First-principles data

The (111) surface of Au (Fm-3m) (9.4 Å film) was studied in EAM (force field), where its surface energy per unit area equals 0.8 J/m². As measured, Au (fcc, Fm-3m) has a mean surface energy of 1.4 J/m².
a (010)-oriented SnGeS2 surface (Cm, #8) (4.0 Å slab) was studied in DFT (PBE), where its calculated electronic band gap equals 1.3 eV.
Within DFT-LDA, a neutral N vacancy (next to 1 Al and 3 Sc) in ScAlN2 (R3m) (28-atom cell) (remark: doubtful) is found to have a total magnetic moment per cell of 0.337 μB and a largest on-site spin moment of 0.018 μB.
Within DFT (PBEsol), the (010) surface of SnGeSb2Te5 (Cm) (12.2 Å film) is found to have an E_vac − E_CBM of 4.1 eV.